Computed values

| crystal | symmetry | case | measured | functional | calculated electronic band gap [eV] |
|---|---|---|---|---|---|
| K2GeClBr3 | Immm | on the lattice of Rb2GeClBr3 | - | hybrid DFT (HSE06) | 1.86 |
| Ge3Si11 | R3m | - | - | PBE0 | 1.73 |
| orthorhombic HfV2C | No. 65 | on the lattice of HfTi2C | - | PBEsol+SOC | 0.00 |
| beta-cristobalite silica | No. 122 | - | SiO2 (phase not stated): band gap 9.0 eV (300 K) | hybrid DFT (HSE06) | 7.55 |